{"formula": "periclase (MgO)", "case": "substitutional Ge on the Mg site, charge +1, spin 1/2, about Oh symmetry, nucleus: Mg with 6 O at 2.07 to 2.15 Å, 4.24 Å from the atom with the most spin, mean of 6 alike", "xc": "HSE06", "remark": "this charge is never the stable one", "²⁵Mg nuclear quadrupole coupling constant [MHz]": 1.95, "asymmetry parameter η": 0.00, "Voronoi atomic spin population ρ [electrons]": 0.009, "s contribution to the site's PAW-sphere spin magnetisation [electrons]": 0.002, "atomic p spin population ρ_p (PAW sphere) [electrons]": 0.002, "d-projected spin magnetization within the atom's PAW sphere [electrons]": 0.001}